HSE06@PBE predicts that Al2YLaO6 in #164 has a computed band gap of 5.03 eV.
rigid-ion Morse (force field) gives GeTiO4 in #216 (-1.5% biaxial strain in the (001) plane) a total energy per atom referenced to zero strain of 2.382 meV atom⁻¹ and a direction-averaged in-plane stress σip (positive for tension) of -1.163 GPa.
PBEsol gives MoTi in #65 a ΔEf of -0.10 eV per atom.
PBEsol gives CdPbSe2 in P-4m2 a me* of 0.29 m_0.